Simulation summary

Task: estimate the DFT (LDA) result for CoFe (100) (Cmmm, no. 65) (4.2 Å thin film).
Answer: DOS within ~0.2 eV of E<sub>F</sub> 1.427 states/eV per atom and maximum site-projected spin moment 3.077 μB

Task: estimate the DFT-r2SCAN result for Fe<sub>4</sub>Pt<sub>4</sub>NiPd<sub>3</sub> (P1, no. 1).
Answer: magnetic moment 1.3 Bohr magnetons per atom